Calculated properties

Within HSE06, a neutral K-on-Rb antisite in monoclinic ordered Rb$_{0.5}$K$_{0.5}$TlCl$_2$ (P2/m) (32 atoms per supercell) is found to have an average displacement of first-nearest-neighbor atoms away from the defect site of -0.081 angstrom and a max. displacement of host atoms of 0.088 angstrom.
A neutral Au-on-Ni antisite (next to 2 Au, 4 Ni and 6 Zn) in Ni6AuZn5 (P2/m) (24-atom cell) was studied in r2SCAN, where its average displacement of first-nearest-neighbor atoms away from the defect site equals 0.060 angstrom and its max. displacement of host atoms equals 0.111 angstrom.
Within r2SCAN, a neutral Ca vacancy defect (14-fold site) in monoclinic Ca$_3$Mg$_7$Ag$_4$ (C2/m) (42 atoms per supercell) is found to have an average displacement of first-nearest-neighbor atoms away from the defect site of -0.049 angstrom and a max. displacement of host atoms of 0.305 angstrom.
A neutral Bi vacancy (site 1 of 3) in La2RhAgBi4 (P-4m2) (32-atom cell) was studied in r2SCAN (remark: doubtful: the cell's symmetry or starting geometry may have kept it from a lower structure), where its average displacement of first-nearest-neighbor atoms away from the defect site equals 0.004 angstrom and its max. displacement of host atoms equals 0.052 angstrom.